{"formula": "NbPRh", "sg": "Pnma", "xc": "r2SCAN meta-GGA", "theoretical density [g/cm3]": 8.85, "energy above the convex hull of competing phases [meV per atom]": -60, "cohesive energy [eV/atom]": 6.06, "density of states at the Fermi energy [per eV per atom]": 0.59}
{"formula": "Mn2NiPt", "sg": "Pmmm", "xc": "r2SCAN meta-GGA", "magnetization M [μB per atom]": 0.00}
{"formula": "NaPt3H4", "sg": "Pm-3n", "xc": "r2SCAN meta-GGA", "calculated electronic band gap [eV]": 0.00}
{"formula": "MnO2Pd", "sg": "C2/m", "xc": "r2SCAN meta-GGA", "theoretical density [g/cm3]": 7.02, "energy above the convex hull of competing phases [meV per atom]": 80, "cohesive energy [eV/atom]": 4.68, "density of states at the Fermi energy [per eV per atom]": 0.46}
{"formula": "FeRuO3F2", "sg": "C2", "xc": "r2SCAN meta-GGA", "V/N [Å³/atom]": 11.0}
{"formula": "BPt5Rh2", "sg": "P-6m2", "xc": "r2SCAN meta-GGA", "ΔE_f [eV/atom]": -0.11}
{"formula": "MgBe2Nb2S6", "sg": "Pc", "xc": "r2SCAN meta-GGA", "ΔE_f [eV/atom]": -1.34}
{"formula": "Ge3I5Sb", "sg": "P3m1", "xc": "r2SCAN+rVV10", "V/N [Å³/atom]": 35.2}